Calculated properties

H-terminated Si(111), reaction Si2H6(g) + H* → SiH3* + SiH4(g) (exchange with a surface group; the molecule's Si atom gives one of its own H atoms to the leaving group, and takes the surface's) at a surface Si atom, in-plane supercell area 1.15 nm² by transition-state theory on ωB97M-V//r2SCAN+rVV10 (remark: not checked against measurements; a higher saddle may lie on the way) -> common logarithm of the barrier-crossing frequency per free site, in s⁻¹, from the gas at 1 Torr and 400 °C -8.6, common logarithm of the barrier-crossing frequency per free site, in s⁻¹, from the gas at 1 Torr and 600 °C -6.0, common logarithm of the barrier-crossing frequency per free site, in s⁻¹, from the gas at 1 Torr and 800 °C -4.2, common logarithm of the barrier-crossing frequency per free site, in s⁻¹, from the gas at 1 Torr and 1000 °C -3.0, log₁₀ of the first-order rate constant for reaction from the adsorbed state, in s⁻¹, at 400 °C -0.8, log₁₀ of the first-order rate constant for reaction from the adsorbed state, in s⁻¹, at 600 °C 2.1
gaseous TeHCl, name: chlorohydridotellurium by B2GP-PLYP-D3(BJ)//ωB97X-D3(BJ) -> EA (adiabatic) 1.70 eV
amorphous Al2O3 with 7.2×10¹⁴ OH/cm², MoO2Cl2 adsorbed on a full inhibitor layer of (diethylamino)trimethylsilane (bound by SiMe3(NEt2) + H* → SiC3H9* + C4H11N; 2.7 per nm²), less one molecule per cell,, 1.11 nm² periodic slab, gas held at 10 Pa by transition-state theory on optB88-vdW//r2SCAN+rVV10 (remark: not checked against measurements; one patch of a glass that a learned potential made; the slab has a lower form; with estimated vibrations) -> base-10 logarithm of the equilibrium fractional coverage of the intact adsorbate at 400 °C, without reactions -4.7
Pt_Te in free-standing monolayer 2H-MoTe2 by r2SCAN+rVV10 (remark: a lower bound, as the guest's own compounds aren't counted; not checked against measurements) -> formation energy at q = 0 under molybdenum-rich conditions with face-centered cubic platinum as the Pt source 2.09 eV, formation energy at q = 0 under tellurium-rich conditions with face-centered cubic platinum as the Pt source 2.42 eV
a-InGaZnO4 cooled at a rate of 3 × 10¹² K/s, O atom (bonded to 1 In, 2 Ga and 1 Zn; 3.35 Å from the defect) at interstitial H (charge +1; as a hydroxyl; nearest metals Ga at 2.3 Å, In at 2.5 Å, In at 2.8 Å, In at 3.1 Å and Zn at 3.2 Å) by r2SCAN (remark: not checked against measurements; a learned potential made the glass; without the cell's charged background, about 0.2 eV higher per unit of positive charge; with the core hole its sign may differ) -> initial-state chemical shift of the O 1s binding energy from its mean in the defect-free film 0.89 eV, O 1s binding energy shift in the initial-state approximation, relative to the same atom without the defect 0.12 eV
the gas-phase ion-pair formation e⁻ + SiHF2 → SiF2⁺ + H⁻ + e⁻ by CCSD(T)//ωB97X-D3(BJ) (remark: not checked against measurements) -> thermochemical reaction threshold ΔE(0 K) 11.77 eV
gaseous Y(NH2), name: amidoyttrium by ωB97X-D3(BJ) -> r(Y-N) 2.075 Å
the aqueous cleavage of the Ge-O bond of Ge(OH)3-OSiH3 (a cluster model of SiGe's oxide) by water (helped by NH3), 3 further explicit waters, etchant at 1 mol/L, associative path by ωB97M-V/C-PCM//B3LYP-D4 (remark: this method missed its lab check) -> reactant-complex free energy at 25 °C, referenced to the free reactants 26.8 kJ/mol, ΔG‡(TS1) vs. separated reactants (Ge–O formation + H transfer, 25 °C) 34.7 kJ/mol, Gibbs free energy of the intermediate (adduct) relative to the separated reactants at 25 °C 8.5 kJ/mol, Gibbs free energy of TS2 (Ge–O bond cleavage) relative to the separated reactants at 25 °C 42.5 kJ/mol, Gibbs energy ΔG of the post-reactive complex relative to the reactants at infinite separation (25 °C) 23.5 kJ/mol
CO2 adsorbed on W(110) by optB88-vdW//rev-vdW-DF2 (remark: the same calculation in rev-vdW-DF2 missed its lab check) -> surface binding energy of the adsorbate, E_b (negative if bound) -1.58 eV, formation energy w.r.t. H2O(g) + CH4(g) + H2(g) 0.29 eV
gaseous VI2, name: vanadium diiodide by ωB97X-D3(BJ) -> net Hirshfeld charge on the V atom 0.36 e, partial charge per I atom (Hirshfeld) -0.18 e, integrated spin density on the V atom (Hirshfeld partitioning) 2.98, Hirshfeld spin population ρ_spin of each I 0.01
gas-phase fragmentation of the RhH2F⁻ anion to H⁻ and neutral RhHF by ωB97M-V//ωB97X-D3(BJ) (remark: not checked against measurements) -> fragmentation energy at 0 K 4.14 eV
gas-phase dissociation nBuSH⁻ (in loosely held pieces) → CH3CH2CH2CH2S⁻ + H, parent molecule: 1-butanethiol by ωB97M-V//ωB97X-D3(BJ) (remark: not checked against measurements; the ion is at best metastable) -> fragmentation energy at 0 K 1.12 eV
monoclinic HfO2 (P21/c), As on Hf's site, net spin 1 μB at charge 0 and 0 μB at charge -1 by r2SCAN (remark: one charge is never the lowest (negative U); such energies were too low in their lab check) -> vertical emission energy for radiative electron capture at charge state 0 2.29 eV, Franck-Condon photoionization energy for electron release from charge -1 4.21 eV
phosphorus-doped oxide (PSG) with 1 P per 8 Si (Si32P4O74 cell), reaction P=O + NH3 → P(NH2)-OH of one molecule with one P=O bond, at the bond giving the lowest saddle point located by r2SCAN+rVV10 (remark: barely checked against measurements; the glass is a bond-switching model; probably about 0.2 eV too low, to judge by coupled cluster on molecules; includes the molecule's move from another atom, where it may react more easily) -> activation energy relative to the molecule's lowest-energy state next to the bond 1.62 eV
the reaction MoF4* → MoF3* + F* on Si-terminated Mo3Si(110) by harmonic transition-state theory on rev-vdW-DF2 (remark: this method missed its lab check on barriers; a bond is so stretched that an adsorbate may be little more than its pieces) -> 200 °C forward rate constant, log10(k/s⁻¹) 11.2, 300 °C forward rate constant, log10(k/s⁻¹) 11.5, 400 °C forward rate constant, log10(k/s⁻¹) 11.6
homogeneous gas reaction HfCl4 + SiH3 → HfCl3 + SiH3Cl (abstraction route) by ωB97X-D3(BJ) -> ΔS‡(298 K, 1 bar) relative to separated reactants on the doublet surface -131.1 J/(mol K), zero-point energy correction to the activation enthalpy from separated reactants (doublet pathway) 11.5 kJ/mol